Computed values

Within WC, Br2CaClNa [Cmcm] is found to have a calculated electronic band gap of 4.09 eV.
Within HSE06 hybrid DFT, CmCd3O4 [Pm-3m] (remark: doubtful) is found to have a calculated electronic band gap of 0.00 eV.
MoN3Y [C2/c] was studied in r2SCAN meta-GGA, where its calculated electronic band gap equals 2.32 eV.
CuHf2Pd [P4/mmm] was studied in HISS, where its calculated electronic band gap equals 0.00 eV.
The (100) surface of ZnSeF [C2] (17.0 Å film) was studied in HSE06 hybrid DFT, where its calculated electronic band gap equals 2.30 eV.
a (11-20)-oriented Bi2LaY surface [R-3m] (4.5 Å film) was studied in HSE06 hybrid DFT, where its calculated electronic band gap equals 1.05 eV.
A thin film exposing the (001) face of Fe2Ni6Pd (about 7 Å thick (on the ordered crystal's own axes), with Co for the outermost Ni) was studied in HSE06 hybrid DFT, where its calculated electronic band gap equals 0.00 eV.
Within HSE06 hybrid DFT, a (001) film of Co2Pt (about 11 Å thick, with Fe for the outermost Co) is found to have a calculated electronic band gap of 0.00 eV.
Within HSEsol+SOC, a thin film exposing the (11-20) face of HfLa2MgO6 (about 11 Å thick, with Se for the outermost O) is found to have a calculated electronic band gap of 3.64 eV.
B2CCo2Tm [I4/mmm] was studied in MS-PBEl, where its calculated electronic band gap equals 0.00 eV.
Within r2SCAN meta-GGA, gamma-CMo [P-6m2] is found to have a calculated electronic band gap of 0.00 eV. Measurements on CMo (NaCl type, Fm-3m) find a band gap of 0 eV (a metal, no gap).
Within HSE06 hybrid DFT, the (110) surface of Zr5C2N3 [I4/mmm] (9.2 Å film) is found to have a calculated electronic band gap of 0.00 eV.
Within GGA-PBEsol, a (101)-oriented Ge3Ti4V surface [I4/mcm] (6.6 Å film) is found to have a calculated electronic band gap of 0.00 eV.
a (10-10)-oriented Bi2SnZr6 surface [P-62m] (20.0 Å film) was studied in HSE06 hybrid DFT, where its calculated electronic band gap equals 0.00 eV.
a (111)-oriented cubic Sn3Y surface (8.0 Å film) was studied in r2SCAN meta-GGA, where its calculated electronic band gap equals 0.00 eV.
a (100)-oriented AuMnO3 surface [P21/m] (8.9 Å film) was studied in HISS (remark: not the ground state), where its calculated electronic band gap equals 1.18 eV.
BaCu2P2 [P4/nmm] was studied in HSE06 hybrid DFT, where its calculated electronic band gap equals 0.00 eV.
Within rMS-RPBEl, a thin film exposing the (100) face of Al2Au2Zr (about 8 Å thick) is found to have a calculated electronic band gap of 0.00 eV.
Within HSE06 hybrid DFT, a thin film exposing the (010) face of Cu5Sb (about 8 Å thick, with As for the outermost Sb) is found to have a calculated electronic band gap of 0.00 eV.
Within SCAN0, AgKSe [P4/nmm] is found to have a calculated electronic band gap of 2.29 eV.
Within HSE06 hybrid DFT, the (110) surface of MgLa2Zn [P4/mmm] (5.3 Å film) is found to have a calculated electronic band gap of 0.00 eV.
HfSeH2 [R-3m] was studied in r2SCAN+rVV10, where its calculated electronic band gap equals 0.94 eV.
Within HSE06 hybrid DFT, a thin film exposing the (111) face of Br6K2V (about 12 Å thick (on the ordered crystal's own axes), with Ag for the outermost K) (remark: doubtful) is found to have a calculated electronic band gap of 1.44 eV.
Cd2HgTe6Zn3 [P31m] was studied in HSE06 hybrid DFT, where its calculated electronic band gap equals 1.40 eV.